First-principles data

RbK₂TmV₂O₈ [P3̄m1]; DFT (r2SCAN) (remark: 4f moments left out); magnetic moment per atom: 0.0 μB/atom
TiNb₂MoO₁₀ [P2₁]; rev-vdW-DF2; magnetic moment per atom: 0.0 μB/atom
TiGe₂F₈ [C2/m]; r²SCAN+U+rVV10; magnetic moment per atom: 0.0 μB/atom
NaVB₂O₆ [Cmc2₁]; DFT (r2SCAN); magnetic moment per atom: 0.0 μB/atom
NiAsTe [P2₁3]; DFT (r2SCAN); magnetic moment per atom: 0.0 μB/atom
ordered LiBa₀.₅Ca₀.₅AlN₂ [P2₁/c]; DFT (r2SCAN); magnetic moment per atom: 0.0 μB/atom
Ca₃Cu₂ZnAs₃ [P6̄2m]; hybrid DFT (HSE06); magnetic moment per atom: 0.0 μB/atom
La2FeAlO6 [R32]; DFT (r2SCAN); magnetic moment per atom: 0.0 μB/atom
Ru₂PtGa₄ [I4/mmm]; DFT (r2SCAN); magnetic moment per atom: 0.0 μB/atom
CuNbWO₆ [R3]; r²SCAN+U; magnetic moment per atom: 0.0 μB/atom
Mo₃RhPt₂ [Pmma]; DFT-PBEsol; magnetic moment per atom: 0.0 μB/atom
ordered CsTe₀.₇₅Se₀.₂₅ [Cmmm]; r²SCAN+rVV10; magnetic moment per atom: 0.0 μB/atom
Ba2Sc8Ir5Cu3 [I4/mmm]; DFT-PBEsol; magnetic moment per atom: 0.0 μB/atom
TlAg₁₆Ga₇B₈O₃₂ [P1]; r²SCANh; magnetic moment per atom: 0.0 μB/atom
EuBi₁₀HfGe₁₂Te₃₆ [C2]; r²SCAN+rVV10 (remark: the magnetic order is undecided); magnetic moment per atom: 0.1 μB/atom
AgCu3Cl4 [I-42m]; DFT (r2SCAN); magnetic moment per atom: 0.0 μB/atom
L12 triiron aluminide [Pm3̄m]; DFT (r2SCAN); magnetic moment per atom: 1.8 μB/atom [experiment: Fe3Al (Fm-3m): saturation moment per atom = 1.3 μB]
PbZn₂O₄ [Cmmm]; r²SCAN+U; magnetic moment per atom: 0.0 μB/atom
CsMgSb [P4/nmm]; r²SCAN+rVV10; magnetic moment per atom: 0.0 μB/atom
K₅Nb₁₂O₃₂ [P2/m]; DFT (r2SCAN); magnetic moment per atom: 0.0 μB/atom
AlTi4N3 [P63/mmc]; DFT (r2SCAN); magnetic moment per atom: 0.0 μB/atom
NiAl₂GeO₆ [R3]; r²SCAN+U (remark: the magnetic order is undecided); magnetic moment per atom: 0.2 μB/atom
MgPt [P4/mmm]; DFT (r2SCAN); magnetic moment per atom: 0.0 μB/atom
Fe₄Co₃Pt [R3̄m]; DFT (r2SCAN); magnetic moment per atom: 2.3 μB/atom